First-principles data

Q: What does hybrid DFT (HSE06) give for Au2 Sc1 Zn1 (Fm-3m)?
A: The mean density of states in a window of roughly ±0.2 eV centred on E_F is 0.398 states/eV per atom and the mean Fermi speed is 8.879 10⁵ m/s.

Q: What does DFT (PBEsol) give for a (111) slab of In2 La6 N1 (Fm-3m) (17.5 Å thick film)?
A: The mean density of states in a window of roughly ±0.2 eV centred on E_F is 1.170 states/eV per atom.

Q: What does SG4 give for the (10-10) surface of Au2AgZn (R-3m) (8.4 Å film) (remark: doubtful: the cells may differ in a second way, such as a distortion that only some of them made, so their differences needn't come from the stated change)?
A: The mean density of states in a window of roughly ±0.2 eV centred on E_F is 0.282 states/eV per atom.

Task: estimate the DFT (r2SCAN) result for Co2 Ir1 Pt1 (P4/nmm).
Answer: mean density of states in a window of roughly ±0.2 eV centred on E_F 0.921 states/eV per atom, spin polarization near E_F -33.63 % and max. atomic spin moment m_s 2.015 μB

Q: What does DFT (PBEsol) give for the (11-20) surface of Nb2CuCS2 (P3m1) (10.0 Å film)?
A: The mean density of states in a window of roughly ±0.2 eV centred on E_F is 0.381 states/eV per atom.

Task: estimate the OFR2 result for L12-ordered Au3Cu (remark: doubtful).
Answer: mean density of states in a window of roughly ±0.2 eV centred on E_F 0.253 states/eV per atom

Task: estimate the DFT (r2SCAN) result for C1 N2 Nb2 Ti1 (I4/mmm).
Answer: mean density of states in a window of roughly ±0.2 eV centred on E_F 0.335 states/eV per atom

Task: estimate the DFT (PBEsol) result for a (010) slab of Ag3 Pt1 (C2/m) (4.2 Å thick film).
Answer: mean density of states in a window of roughly ±0.2 eV centred on E_F 0.483 states/eV per atom

Task: estimate the r2SCAN+SOC result for a (001)-oriented slab of Rh3 Ti2 (roughly 8 Å in thickness, outermost Rh sites occupied by Co) (remark: doubtful).
Answer: mean density of states in a window of roughly ±0.2 eV centred on E_F 0.495 states/eV per atom, max. atomic spin moment m_s 1.309 μB and maximum absolute local orbital moment 0.042 μB

Q: What does HISS+SOC give for a (110) slab of ordered ScSe0.8S0.2 (I4/m) (12.0 Å thick film)?
A: The mean density of states in a window of roughly ±0.2 eV centred on E_F is 0.335 states/eV per atom.

Q: What does DFT (r2SCAN) give for a (110) film of MoMn2Al (about 8 Å thick, with Ga for the outermost Al) (remark: doubtful)?
A: The mean density of states in a window of roughly ±0.2 eV centred on E_F is 0.871 states/eV per atom, the spin polarization near E_F is 15.06 % and the max. atomic spin moment m_s is 3.005 μB.

Task: estimate the hybrid DFT (HSE06) result for a (010) slab of Fe1 Si1 Ti1 (Pnma) (5.8 Å thick film).
Answer: mean density of states in a window of roughly ±0.2 eV centred on E_F 0.506 states/eV per atom

Q: What does DFT (LDA) give for a (100) slab of Al1 In8 (I4/mmm) (5.1 Å thick film)?
A: The mean density of states in a window of roughly ±0.2 eV centred on E_F is 0.612 states/eV per atom.

Task: estimate the DFT (PBEsol) result for a (110) slab of Fe1 Zn2 (I4/mmm) (7.3 Å thick film).
Answer: mean density of states in a window of roughly ±0.2 eV centred on E_F 0.514 states/eV per atom and max. atomic spin moment m_s 2.459 μB

Q: What does N12 give for a (001) slab of Co5 Pt2 (C2/m) (11.4 Å thick film)?
A: The mean density of states in a window of roughly ±0.2 eV centred on E_F is 1.195 states/eV per atom, the spin polarization near E_F is -73.56 % and the max. atomic spin moment m_s is 1.853 μB.

Task: estimate the hybrid DFT (HSE06) result for a (100) slab of B1 Cu1 Sc1 (Cmcm) (3.4 Å thick film).
Answer: mean density of states in a window of roughly ±0.2 eV centred on E_F 0.840 states/eV per atom

Q: What does DFT (LDA) give for Al3 Fe4 (I4/mmm)?
A: The mean density of states in a window of roughly ±0.2 eV centred on E_F is 0.536 states/eV per atom, the spin polarization near E_F is -10.24 % and the max. atomic spin moment m_s is 2.374 μB.

Q: What does DFT (r2SCAN) give for a (10-10) slab of Cu2 Ni1 Zn3 (P-3m1) (10.6 Å thick film) (remark: doubtful)?
A: The mean density of states in a window of roughly ±0.2 eV centred on E_F is 0.370 states/eV per atom.

Q: What does BLYP give for a (010) slab of Mg2 Si1 Zn1 (Amm2) (7.8 Å thick film)?
A: The mean density of states in a window of roughly ±0.2 eV centred on E_F is 0.459 states/eV per atom.

Task: estimate the DFT (PBEsol) result for a (10-10) slab of P2 Y1 Zr1 (R-3m) (6.6 Å thick film).
Answer: mean density of states in a window of roughly ±0.2 eV centred on E_F 0.711 states/eV per atom

Task: estimate the DFT (PBEsol) result for the (100) surface of Pd4Au4Ag (I4/mmm) (4.2 Å film) (remark: doubtful).
Answer: mean density of states in a window of roughly ±0.2 eV centred on E_F 0.954 states/eV per atom

Task: estimate the DFT (LDA) result for a (11-20) slab of ordered SrMg0.5Zn0.5 (R3m) (9.5 Å thick film).
Answer: mean density of states in a window of roughly ±0.2 eV centred on E_F 1.076 states/eV per atom

Q: What does OFR2 give for a (110) slab of In1 Ir2 W1 (P4/mmm) (16.1 Å thick film)?
A: The mean density of states in a window of roughly ±0.2 eV centred on E_F is 0.511 states/eV per atom.

Q: What does optB86b-vdW give for a (10-10) film of CoAuSn4 (about 8 Å thick ({211} on the underlying cubic axes), with In for the outermost Sn) (remark: doubtful: a label or description may not fit the structure that was computed)?
A: The mean density of states in a window of roughly ±0.2 eV centred on E_F is 0.611 states/eV per atom.

Task: estimate the DFT (PBEsol) result for a (100) slab of Ge2 Mn1 Pt7 (I4/mmm) (3.9 Å thick film) (remark: doubtful).
Answer: mean density of states in a window of roughly ±0.2 eV centred on E_F 0.602 states/eV per atom

Q: What does DFT (r2SCAN) give for a (110) slab of Co2 Ni1 (I4/mmm) (6.9 Å thick film)?
A: The mean density of states in a window of roughly ±0.2 eV centred on E_F is 0.918 states/eV per atom, the spin polarization near E_F is -70.74 % and the max. atomic spin moment m_s is 2.005 μB.

Q: What does DFT (PBEsol) give for a (10-10) slab of Ca3 Cu1 In3 Si2 (P-62m) (12.5 Å thick film)?
A: The mean density of states in a window of roughly ±0.2 eV centred on E_F is 0.332 states/eV per atom.

Task: estimate the DFT (PBEsol) result for the (100) surface of ZrNi2Si2 (I4/mmm) (11.2 Å film).
Answer: mean density of states in a window of roughly ±0.2 eV centred on E_F 0.757 states/eV per atom

Task: estimate the DFT (LDA) result for a (100) slab of Bi2CuO4 (copper bismuthate) (I4/mmm) (3.9 Å thick film).
Answer: mean density of states in a window of roughly ±0.2 eV centred on E_F 0.278 states/eV per atom

Q: What does DFT (PBEsol) give for the (110) surface of Ta2MoGa (P4/mmm) (9.4 Å film)?
A: The mean density of states in a window of roughly ±0.2 eV centred on E_F is 0.721 states/eV per atom.

Q: What does r2SCAN+rVV10 give for a 2D sheet of As1 Sn1 Te3 (R3m) (3 ML)?
A: The mean density of states in a window of roughly ±0.2 eV centred on E_F is 0.448 states/eV per atom.

Q: What does hybrid DFT (HSE06) give for a (101) slab of Ba1 Sc1 Si1 (P4/nmm) (8.0 Å thick film)?
A: The mean density of states in a window of roughly ±0.2 eV centred on E_F is 0.493 states/eV per atom.